Calculated properties

Mo3S5Te3Zr [P3m1], Se substitutional on S (Se_S) (site 4 of 5), 1 in every 20 substituted by optB86b-vdW (remark: doubtful: it includes the strain energy of another functional's geometry) => substitution energy 0.7 eV
rhombohedral barium bismuth oxide, Na substitutional on Ba (Na_Ba), 1 in every 6 substituted by rev-vdW-DF2 => substitution energy 4.0 eV
Hf3Sn2S2Se8 [P-3m1], Pb substituting for Sn, 1 in 6 by LDA (remark: doubtful: it includes the strain energy of another functional's geometry) => substitution energy 1.1 eV
ZnSnSb2 (zinc tin antimonide) [I-42d], Hf substitutional on Zn (Hf_Zn), 1 in every 8 substituted by GGA-PBEsol => substitution energy 1.4 eV
Ni3In [P63/mmc], Bi substituting for Ni, 1 in 18 by r²SCAN => substitution energy 1.7 eV
BiCa2S [R-3m], P substitutional on S (P_S), 1 in every 7 substituted by r²SCAN => substitution energy 1.5 eV
As3CuSn2 [Cc], Si substitutional on As (Si_As) (site 2 of 3), 1 in every 18 substituted by PET-OMat-S (machine-learned potential) => substitution energy 0.6 eV
CuMoO4-III [P-1], Co substituting for Mo, 1 in 4 by r²SCAN+rVV10 (remark: not the ground state; doubtful: it includes the strain energy of another functional's geometry) => substitution energy 6.7 eV
SnGe3Si6 [R3m], P substituting for Si (site 6 of 6), 1 in 42 by MACE-MPA-0 (machine-learned potential) (remark: doubtful) => substitution energy 0.1 eV
HfO8SiSn2 [I-4m2], Ge substitutional on Si (Ge_Si), 1 in every 4 substituted by r²SCAN-L (remark: doubtful: it includes the strain energy of another functional's geometry) => substitution energy 3.3 eV
ScVO4 (scandium orthovanadate) [Cmcm], Sn substitutional on vanadium (Sn_V), 1 in every 6 substituted by GGA-PBEsol => substitution energy 6.4 eV
B6TaTi2 [P6/mmm], Ga substitutional on B (Ga_B), 1 in every 18 substituted by LDA (remark: doubtful: it includes the strain energy of another functional's geometry) => substitution energy 4.1 eV